{"compound": "Sn₂Au₂CuAg(010) surface", "space_group": "Cmme", "system": "19.9 Å film", "method": "r2SCAN+D3(BJ)+SOC", "density of states within about 0.2 eV of the Fermi level [states/eV per atom]": 0.379}
{"compound": "SnGeIn₄Te₈", "space_group": "C2/m", "system": "two-dimensional structure, 2 layers", "method": "DFT (r2SCAN)", "electron affinity [eV]": 4.96}
{"compound": "In₅Ni", "space_group": "I4/mcm", "system": "Pb_In defect (10-fold site), 1 in 20", "method": "DFT (PBEsol)", "substitution energy [eV]": 0.52}
{"compound": "Y2Sc3AlN6", "space_group": "C2", "method": "HISS", "calculated widest gap near the Fermi level [eV]": 1.938, "calculated gap between filled and empty levels [eV]": 1.938}
{"compound": "Co₁₂Mo₂WTa", "space_group": "P-6m2", "system": "Re_Mo defect, 1 in 6", "method": "DFT (PBEsol)", "substitution energy [eV]": 0.11}
{"compound": "PdTe5", "space_group": "P2/m", "system": "(100) surface, 10.2 Å film", "method": "DFT (r2SCAN)", "density of states within about 0.2 eV of the Fermi level [states/eV per atom]": 0.543}
{"compound": "Bi₂Ge₃O₉", "space_group": "P6₃/m", "system": "Br_O defect (next to 1 Ge), 1 in 18", "method": "HISS", "remark": "doubtful", "calculated widest gap near the Fermi level [eV]": 2.284}
{"compound": "Ga₃AlAsSb₃", "space_group": "Cm", "method": "DFT (r2SCAN)", "density of states within about 0.4 eV of the Fermi level [states/eV per atom]": 0.041}
{"compound": "Cu₂Pt₃W(101) surface", "space_group": "P4/mmm", "system": "10.7 Å film", "method": "rMS-RPBEl", "remark": "doubtful: it includes the strain energy of another functional's geometry", "surface energy [J/m²]": 2.20}
{"compound": "Zr3NbN3", "space_group": "Cmcm", "system": "(001) surface, 9.2 Å film", "method": "DFT (PBEsol)", "density of states within about 0.2 eV of the Fermi level [states/eV per atom]": 0.539}
{"compound": "Al₂Pd", "space_group": "Fm-3m", "system": "Sb_Pd defect, 1 in 16", "method": "hybrid DFT (HSE06)", "remark": "doubtful", "substitution energy [eV]": 1.89}
{"compound": "CrIn₂TeO₈(010) surface", "space_group": "Cmmm", "system": "3.4 Å film", "method": "hybrid DFT (HSE06)", "magnetic moment [μB per atom]": 0.17}
{"compound": "stibnite Sb2S3", "space_group": "Pnma", "system": "V substituting for Sb (3-fold site), 6.25% V", "method": "DFT-LDA", "net spin moment of the cell [μB]": 2, "largest spin moment on one atom [μB]": 1.985}
{"compound": "ZnSrBaAs₂", "space_group": "Cmc2₁", "system": "Al_Zn defect, 1 in 6", "method": "hybrid DFT (HSE06)", "calculated widest gap near the Fermi level [eV]": 1.080, "calculated gap between filled and empty levels [eV]": 0.000}
{"compound": "Cu₃Sc₃Se₄S₂", "space_group": "Cm", "method": "DFT (PBEsol)", "hole mass (harmonic mean over directions) [m_e]": 0.327, "shear modulus (Hill average) [GPa]": 34.12, "Young's modulus (Hill average) [GPa]": 90.27, "highest zone-centre vibration of the computed cell [cm⁻¹]": 344.5, "energy of mixing from ScCuSe2 and ScCuS2 in the P3m1 structure [meV/atom]": 2.873, "Poisson's ratio (Hill average)": 0.323}
{"compound": "NbRhSb", "space_group": "F-43m", "system": "(110) surface, 8.7 Å film", "method": "DFT (PBEsol)", "largest spin moment on one atom [μB]": 0.000}
{"compound": "Pt3AuSb8", "space_group": "R-3", "system": "Sn substituting for Sb (next to 1 Au, 2 Pt and 1 Sb), 1 in 16", "method": "DFT (r2SCAN)", "substitution energy [eV]": -0.09}
{"compound": "ZnY₃", "space_group": "P4/mmm", "system": "Cd_Zn defect, 1 in 8", "method": "hybrid DFT (HSE06)", "density of states within about 0.4 eV of the Fermi level [states/eV per atom]": 1.002}
{"compound": "ZrTiI4", "space_group": "Cm", "method": "rVV10", "bulk modulus [GPa]": 28}
{"compound": "ordered Ta₀.₆Nb₀.₄", "space_group": "I4/mmm", "system": "Hf_Ta defect (next to 4 Nb and 4 Ta), 1 in 15", "method": "r2SCAN+D3(BJ)-ATM", "density of states within about 0.4 eV of the Fermi level [states/eV per atom]": 1.325}
{"compound": "CsBrF", "space_group": "I4/mmm", "method": "hybrid DFT (HSE06)", "calculated band gap [eV]": 4.00}
{"compound": "BaCaAg2Zn2", "space_group": "P-3m1", "method": "GAM", "remark": "doubtful: it includes the strain energy of another functional's geometry", "formation energy [eV per atom]": 0.02}
{"compound": "Sn₃GeSe₄S₄", "space_group": "P1", "method": "rev-vdW-DF2", "hole mass (harmonic mean over directions) [m_e]": 0.464, "energy of mixing from GeSeS and SnSeS in the Pc structure [meV/atom]": 0.307}
{"compound": "V₃Si₂", "space_group": "P4/mbm", "method": "PET-MAD-S 1.6 (machine-learned potential)", "elastic constant C44 [GPa]": 127.4, "Poisson's ratio (Hill average)": 0.228, "longitudinal speed of sound in a polycrystal [km/s]": 7.913, "transverse speed of sound in a polycrystal [km/s]": 4.697, "elastic Debye temperature [K]": 658.2}